First-principles data

| Formula | Symmetry | Case | Method | Result |
|---|---|---|---|---|
| Au3Ag | P63/mmc | (0001)-oriented surface, 7.2 Å thick layer | r2SCAN meta-GGA | density of states within about 0.2 eV of the Fermi energy 0.398 states/eV per atom |
| MnFeGe | Pmmn | (010)-oriented surface, 9.4 Å thick layer | r2SCAN meta-GGA | density of states within about 0.2 eV of the Fermi energy 0.624 states/eV per atom; spin polarization near E_F -39.61 %; largest local magnetic moment (spin contribution) 4.018 μB |